* La2GaN3 in C2/c, monoclinic, face: (1 0 -1), atoms: as cut: a search for surface states (r2SCAN) calculated part of the gap that surface states fill 0.96 eV, calculated reach of filled surface states into the gap 0.29 eV, calculated reach of empty surface states into the gap 0.67 eV